Calculated properties

RPBE on rescaled r²SCAN geometries predicts that brittle cleavage along a (111) sheet of Ca solutes occupying Al lattice sites in Al (Fm-3m) (1 Ca per 4 primitive in-plane unit cells (planar density 3.63 × 10¹⁴ cm⁻²), electrically neutral cell, fracture plane between layers initially 2.30 Å apart) (remark: not checked against measurements) has a Griffith work of fracture after relaxation (both fracture surfaces together) of 0.925 J/m².